oxygen vacancy in amorphous indium–gallium–zinc oxide (In:Ga:Zn atomic ratio 3:1:2) was studied in HSE06 (relaxed in HSE06) (remark: a learned potential made the glass; not checked against measurements), where its spread (σ) between samples of the long-range migration energy barrier from the most stable site, charge +2 equals 0.22 eV.